We ran DD-RSH-CAM on the point defect Mn_{i} in alpha-arsenic telluride (remark: this charge state isn't settled) and found that its shortest Mn–Te separation, defect charge +2 is 2.87 Å and its shortest Mn–As separation, defect charge 0 is 2.54 Å.